Calculations on Y<sub>3</sub>InSe<sub>6</sub> (space group R3, rhombohedral) with phonons at Γ and the response to a field (r2SCAN) yield a static permittivity, as AMSET was given it of 18.5 and a polar phonon's effective energy of 26 meV.

With phonons at Γ and the response to a field (r2SCAN+rVV10), we obtain for chalcopyrite magnesium silicon arsenide (space group I-42d, tetragonal) (temperature: 600, carriers: electrons, doping: 19) a static permittivity, as AMSET was given it of 10.8 and a polar phonon's effective energy of 44 meV.

Calculations on β-sodium metagallate with phonons at Γ and the response to a field (r2SCAN+rVV10) yield a static permittivity, as AMSET was given it of 6.1 and a polar phonon's effective energy of 66 meV.

With phonons at Γ and the response to a field (r2SCAN), we obtain for Ba<sub>5</sub>OS<sub>4</sub> (space group I4, tetragonal) a static permittivity, as AMSET was given it of 28.2 and a polar phonon's effective energy of 28 meV.

Calculations on ScGaTe<sub>3</sub> (space group Cmc2<sub>1</sub>, orthorhombic) with phonons at Γ and the response to a field (r2SCAN+rVV10) yield a static permittivity, as AMSET was given it of 15.0 and a polar phonon's effective energy of 27 meV.

Calculations on stannite CuZn<sub>2</sub>InSe<sub>4</sub> with phonons at Γ and the response to a field (r2SCAN+rVV10) yield a static permittivity, as AMSET was given it of 10.9 and a polar phonon's effective energy of 28 meV.

Calculations on CuGaSeS (space group Cc) (temperature: 300, bands: hse06, carriers: electrons, doping: 19) with phonons at Γ and the response to a field (r2SCAN) yield a static permittivity, as AMSET was given it of 10.8 and a polar phonon's effective energy of 34 meV.

With phonons at Γ and the response to a field (r2SCAN+rVV10), we obtain for CaSc<sub>2</sub>Te<sub>4</sub> (space group P2/m, monoclinic) a static permittivity, as AMSET was given it of 17.7 and a polar phonon's effective energy of 28 meV.

Calculations on BiSb3Te6 (space group R3m) (temperature: 600, bands: hse06, carriers: electrons, doping: 19) with phonons at Γ and the response to a field (r2SCAN+rVV10) yield a static permittivity, as AMSET was given it of 129.9 and a polar phonon's effective energy of 17 meV.

Calculations on BeAl<sub>2</sub>SiN<sub>4</sub> (space group I-42m, tetragonal) with phonons at Γ and the response to a field (r2SCAN+rVV10) yield a static permittivity, as AMSET was given it of 8.5 and a polar phonon's effective energy of 115 meV.

Calculations on Y2TeSe2 (space group Immm) with phonons at Γ and the response to a field (r2SCAN+rVV10) yield a static permittivity, as AMSET was given it of 14.4 and a polar phonon's effective energy of 26 meV.

Calculations on LiCuGa<sub>2</sub>Te<sub>4</sub> (space group I-4, tetragonal) with phonons at Γ and the response to a field (r2SCAN) yield a static permittivity, as AMSET was given it of 11.1 and a polar phonon's effective energy of 25 meV.

Calculations on cubic indium monophosphide (space group F-43m, cubic) with phonons at Γ and the response to a field (r2SCAN) yield a static permittivity, as AMSET was given it of 12.7 and a polar phonon's effective energy of 42 meV.

Calculations on MgIn<sub>2</sub>N<sub>2</sub> (space group R-3m, rhombohedral) with phonons at Γ and the response to a field (r2SCAN) yield a static permittivity, as AMSET was given it of 20.3 and a polar phonon's effective energy of 62 meV.

With phonons at Γ and the response to a field (r2SCAN), we obtain for ilmenite-type zinc metatitanate (space group R-3, rhombohedral) a static permittivity, as AMSET was given it of 24.4 and a polar phonon's effective energy of 74 meV.

With phonons at Γ and the response to a field (r2SCAN), we obtain for Ag2MgGeS4 (space group Pc) (temperature: 900, bands: hse06, carriers: electrons, doping: 19) a static permittivity, as AMSET was given it of 8.0 and a polar phonon's effective energy of 34 meV.